Calculated properties

r²SCAN predicts that Ga substituting for Ge (site 12 of 13) in SnGe13 (space group P1) (1 in 26) has a ΔE_sub of 0.07 eV.
r²SCAN gives the (110) surface of Ti-Ru-Rh compound Ti₅Ru₄Rh (space group #123) (film 6.5 angstroms in thickness) an average nearest-neighbor distance of 2.591 Å, a slab thickness between the outermost nuclei of 4.414 Å and a shortest interatomic distance of 2.520 Å.
SOGGA11 predicts that the niobium cobalt phosphide NbCoP (space group #62) has a cell volume per atom of 13.1 Å³/atom.
SevenNet-l3i5 (machine-learned potential) predicts that Zr₃MoC₂N₂ (space group #8) has a bulk modulus K of 239 GPa.
r2SCAN+D4 predicts that the (112̄0) surface of sodium lithium oxide NaLiO₂ (space group #194) (film 8.2 angstroms in thickness) has an ionization energy of 3.88 eV.
GAM predicts that the copper indium antimonide Cu₂InSb (space group #26) (remark: doubtful: it relaxed to a cell whose proportions differ from the given one's by over 8%) has a ΔHf of 0.09 eV/atom.
GGA-PBEsol gives Cd substituting for Ag (Cd_Ag) (next to 8 Ca) in Ca-Ir-Ag compound Ca₆IrAg₅ (space group #12) (1 in every 15 substituted) an electronic density of states near the Fermi level (within about 0.4 eV) of 0.586 states/eV per atom.
r²SCAN predicts that the cesium thorium iodide Cs₂ThI₆ (space group #164) has a calculated minimum direct band gap of 3.453 eV.
r²SCAN predicts that Cd3ZnS3Te (space group P3m1) has a calculated minimum direct band gap of 0.188 eV.
r²SCAN gives a neutral Ni vacancy (site 1 of 2) in WNi3 (space group I4/mmm) (36-atom cell) an electronic density of states near the Fermi level (within about 0.4 eV) of 0.657 states/eV per atom.
r²SCAN gives the (110) surface of Ti-Ta-W-Ru compound TiTaWRu (space group #99) (film 4.4 angstroms in thickness) an electronic density of states near the Fermi level (within about 0.2 eV) of 1.183 states/eV per atom.
LDA gives the (110) surface of Mo2RuCu (space group P4mm) (4.5 Å film) a work function Φ of 4.88 eV.
RS-DDH predicts that Sb substituting for Te in Na3TeH (space group P63/mmc) (1 in 6) (remark: doubtful: the run may have ended in a false, metastable or unconverged electronic or spin state) has a calculated maximum gap around the Fermi energy of 2.407 eV and a calculated energy of the lowest unoccupied state relative to the highest occupied state of 0.000 eV.
HSE gives the (010) surface of Ti-W-Ir compound Ti₆WIr₅ (space group #65) (film 6.4 angstroms in thickness) an electronic density of states near the Fermi level (within about 0.2 eV) of 0.556 states/eV per atom.
r²SCAN gives a neutral Ag-on-In antisite defect (Ag_In) (9-fold site) in γ-brass Ag₉In₄ (52 atoms/cell) an average nearest-neighbor outward relaxation at the defect site of -0.039 Å and a displacement d_max of the most displaced host atom of 0.115 Å.
SCAN predicts that the (110) surface of Pb₃Sn₂S₃Se₂ (space group #107) (film 11.8 angstroms in thickness) has an electron affinity (EA) of 3.16 eV.
LDA predicts that the (010) surface of SiC (space group #38) (film 12.6 angstroms in thickness) has a work function Φ of 4.52 eV. When SiC (phase not stated) is measured, the work function is 3.5 eV (apparent (Richardson) work function, thermionic emission).
r²SCAN gives a neutral Ge-site vacancy (V_Ge) (site 1 of 2) in GeSi₃ (space group #115) (48 atoms/cell) (remark: doubtful: a label or description may not fit the structure that was computed) a calculated energy of the lowest unoccupied state relative to the highest occupied state of 0.000 eV.
GGA-PBEsol predicts that the (110) surface of half-Heusler ZrRuSb (film 19.9 angstroms in thickness) has a surface energy per unit area of 1.55 J/m².
r2SCAN+D3(BJ)-ATM gives Sr2Mg5Si3 (space group P4mm) an electronic density of states near the Fermi level (within about 0.4 eV) of 0.245 states/eV per atom.
r2SCAN+rVV10 gives a neutral Cd-site vacancy (V_Cd) (next to 4 Te) in Cd₄Zn₃Se₂Te₅ (space group #160) (42 atoms/cell) (remark: doubtful) a M_tot per cell of 0.222 Bohr magnetons and a maximum site-projected spin moment of 0.047 Bohr magnetons.
HSE06+D3(BJ) gives a neutral Te interstitial (Teᵢ) in TiMo₃S₆Te₂ (space group #1) (24 atoms/cell) (remark: doubtful: the cells may differ in a second way, such as a distortion that only some of them made, so their differences needn't come from the stated change) an electronic density of states near the Fermi level (within about 0.4 eV) of 0.247 states/eV per atom.
HSE gives the (110) surface of FeBi2F8 (space group C2/m) (11.5 Å film) a surface energy per unit area of 0.44 J/m².
r2SCAN+rVV10 gives Ir substituting for Bi in tetradymite-type Bi2Te2Se (space group R-3m) (1 in 14) a ΔE_sub of 1.07 eV.